Computed values

TiN(001)/a-HfO₂/TiN(001) (+5.2 O/nm²), Ti atom (bonded to 2 O at 1.74 to 1.86 Å and 2 N at 1.96 to 2.00 Å; 1.6 Å from the defect's centre; 1.0 Å outside the electrode's outer plane) at a Ti vacancy (in the electrode's outer plane) in a stack by LAK ΔSCF on r²SCAN geometries (remark: atoms' shifts narrowly missed their lab check; one small model of the interface; the stack has a lower, rebuilt form; atoms move off their sites) -> Ti 2p3/2 binding energy relative to the Fermi level, calibrated to one measured line 456.23 eV, Ti 2p binding energy shift with respect to the average peak position within the electrode without the defect 1.30 eV
ligand-exchange pathway from Ti(CH₃)Cl₃ + Si₂H₆ to TiHCl₃ + CH₃SiH₂SiH₃ in the gas phase by transition-state theory with Eckart tunneling on PW6B95-D3(BJ)//ωB97X-D3(BJ) (remark: not checked against measurements) -> log10 rate constant (cm3 molecule-1 s-1, 100 °C, high-P limit) -29.7, log10 rate constant (cm3 molecule-1 s-1, 200 °C, high-P limit) -26.6, log10 rate constant (cm3 molecule-1 s-1, 300 °C, high-P limit) -24.7, log10 rate constant (cm3 molecule-1 s-1, 400 °C, high-P limit) -23.2
α-cristobalite SiO₂(101) surface with a single-silanol density of 4.9 nm⁻², reaction O-Mo(NMe2)3* + H2O → O-Mo(NMe2)2(OH)* + HNMe2 (co-reactant's ligand exchange; following O-H* + Mo(NMe2)4 → O-Mo(NMe2)3* + HNMe2; the grafted Mo is bonded to one O of the surface), 1.63 nm² surface cell by HSE06-D3(BJ)//r²SCAN+rVV10 (remark: r2SCAN+rVV10 missed its lab check on barriers; a lower path may exist) -> Ea (relative to the adsorbed state) 0.35 eV, saddle-point energy relative to the separated reactants -0.27 eV
wet-etch step in which aqueous HF₂⁻ breaks the Ge-Si bond of the SiGe cluster model Ge(SiH₃)(OH)₂-SiH₃, explicit solvation by 3 further H2O, 1 mol dm⁻³ etchant, by an associative mechanism by LC-ωPBE-D3(BJ)/SMD//B3LYP-D4 (remark: this method missed its lab check; the change with temperature is unreliable; ωB97M-V's barriers for Ge and SiGe are far above those from measured etch rates) -> log10 of the Eyring rate constant per bond (s⁻¹) at 80 °C and 1 M etchant -10.9